the aqueous conversion of [La(SO4)2(H2O)7]⁻ (capped square antiprismatic, singlet, ligand bound by 2 sulfuryl O) to [La(SO4)2(H2O)6]⁻ (capped square antiprismatic, singlet, ligand bound by 3 sulfuryl O), balanced by liquid water; ligand, in any protonation state: sulfate | ωB97M-V/SMD//B3LYP-D4 with no outer waters (remark: not checked against measurements) | standard free energy change ΔG° at 25 °C -7.0 kJ/mol
aqueous conversion of [Ge(C4H4O5)(OH)3]⁻ (trigonal bipyramidal, singlet, ligand bound by 1 alcohol O and 1 carboxyl O, protonated at carboxyl O) to [Ge(C4H3O5)(OH)2]⁻ (square pyramidal, singlet, ligand bound by 1 alcohol O and 2 carboxyl O), balanced by liquid water; ligand, in any protonation state: L-malate | PBE0-D3(BJ)/SMD//B3LYP-D4 with no outer waters (remark: not checked against measurements) | standard free energy change ΔG° at 25 °C 17.8 kJ/mol
the aqueous conversion of [GaF3(OH)(H2O)2]⁻ (octahedral, singlet) to [GaF3(OH)(H2O)]⁻ (trigonal bipyramidal, singlet), balanced by liquid water | ωB97M-V/SMD//B3LYP-D4 with 12 explicit outer waters and a learned potential's vibrations (remark: not checked against measurements; unsure by about 10 kJ/mol) | standard free energy change ΔG° at 25 °C 2.0 kJ/mol
aqueous conversion of [CrF3(H2O)2]⁻ (square pyramidal, quintet) to [CrF3(H2O)]⁻ (square planar, quintet), balanced with H2O(l) | r²SCAN-D4/SMD//B3LYP-D4 with no outer waters (remark: not checked against measurements) | standard free energy change ΔG° at 25 °C -7.0 kJ/mol